Calculated properties

r2SCAN meta-GGA predicts that monoclinic CaMgO7Si2Sr (P21, #4) has a cell volume per atom of 13 Å3/atom. r2SCAN+rVV10 gives KGa3Ge (I4mm) a magnetic moment per atom of 0.0 μB/atom. r2SCAN meta-GGA gives a (001)-oriented tetragonal NbO4Sr2 surface (I4/mmm, #139) a r2SCAN-calculated energy of nondissociative adsorption of CH4 of -0.16 eV. r2SCAN meta-GGA predicts that a (411)-oriented cubic Ag3Ge2P6Sn3 surface (I-43m, #217) (remark: perhaps lowered by a distortion) has a γ_surf of 0.7 J/m2.